NaCl-type thorium monocarbide was studied in r²SCAN, where its mean density of states in a window of roughly ±0.4 eV centred on EF equals 0.413 states/eV per atom.

A neutral missing O atom (VO) (site 4 of 5) in Fe9O10 (iron oxide) (space group P-1) (38-atom cell) was studied in GGA-PBEsol (remark: not the ground state), where its mean density of states in a window of roughly ±0.4 eV centred on EF equals 0.688 states/eV per atom, its near-EF spin polarization equals -43.21 %, its net magnetic moment of the simulation cell (spin only) equals 72.48 Bohr magnetons and its max. atomic spin moment ms equals 3.627 Bohr magnetons.

Within HSEsol, RbO8 (space group P-1) is found to have a mean density of states in a window of roughly ±0.4 eV centred on EF of 0.193 states/eV per atom.

Hf substituting for Sc in ScBiRu2O6 (space group R3) (1 in 4) was studied in GGA-PBEsol (remark: doubtful: it relaxed to a cell whose proportions differ from the given one's by over 8%), where its mean density of states in a window of roughly ±0.4 eV centred on EF equals 0.532 states/eV per atom.

Within SOGGA11, Y2PdGa7 intermetallic (space group C222) is found to have a mean density of states in a window of roughly ±0.4 eV centred on EF of 0.300 states/eV per atom.

Within optPBE-vdW, Ni5GeS2 (space group I4/mmm) is found to have a mean density of states in a window of roughly ±0.4 eV centred on EF of 0.596 states/eV per atom.

Ni substituting for Cr (site 2 of 3) in Cr5B6 (space group Cmmm) (1 in 20) was studied in rev-vdW-DF2, where its mean density of states in a window of roughly ±0.4 eV centred on EF equals 0.655 states/eV per atom.

Mo2C (dimolybdenum carbide) (space group Pbcn) was studied in r²SCAN, where its mean density of states in a window of roughly ±0.4 eV centred on EF equals 0.549 states/eV per atom.